Computed values

## MgIrAl2 [Cmcm]
r2SCAN results
ε1 at 633 nm: -9.7
imaginary part of the dielectric function at 633 nm: 16

## LiNO3 [R-3c]
r2SCAN results
electronic band gap at the r2SCAN level without SOC: 3.67 eV